Computed values

compound; space group; case; theory; remark; result
orthorhombic MoNb3Se8; Pmm2; -3% isotropic strain within the (010) plane; DFT (r2SCAN); doubtful: the k-mesh, or the interpolation on it, may be too coarse; density of states within about 0.4 eV of the Fermi level 0.596 states/eV per atom
trigonal Sn4S6SeTe; P3m1; -; DFT (LDA); -; density of states within about 0.4 eV of the Fermi level 0.400 states/eV per atom
LaYCuO4; Aem2; -2.4% biaxial strain in the (010) plane; DFT-PBE; -; "density of states within about 0.4 eV of the Fermi level 0.175 states/eV per atom; energy relative to the unstrained cell 11.40 meV/atom; mean in-plane stress, positive in tension -5.525 GPa"
monoclinic Mo3TiGe8; Pm; uniaxially strained by -3% along [100], zero transverse strain; DFT-PBE; -; density of states within about 0.4 eV of the Fermi level 0.359 states/eV per atom